Computed values

When Sc3MgRu2 (P4/mmm) is calculated with DFT-r2SCAN, the average frequency weighted by the Sc partial VDOS is 206 cm⁻¹, the average frequency weighted by the Mg partial VDOS is 189 cm⁻¹ and the average frequency weighted by the Ru partial VDOS is 147 cm⁻¹.

We ran r2SCAN+U on LiMoO2 (R-3m) and found that its average frequency weighted by the Li partial VDOS is 290 cm⁻¹, its average frequency weighted by the Mo partial VDOS is 217 cm⁻¹ and its average frequency weighted by the O partial VDOS is 432 cm⁻¹.

When Cr3(PO4)2 (chromium(II) orthophosphate) (#14) is calculated with r2SCAN+U, the average frequency weighted by the Cr partial VDOS is 223 cm⁻¹, the average frequency weighted by the P partial VDOS is 638 cm⁻¹ and the average frequency weighted by the O partial VDOS is 519 cm⁻¹.

We ran DFT-r2SCAN on Ti4Ni2O (Fd-3m) and found that its average frequency weighted by the Ti partial VDOS is 234 cm⁻¹, its average frequency weighted by the Ni partial VDOS is 179 cm⁻¹ and its average frequency weighted by the O partial VDOS is 442 cm⁻¹.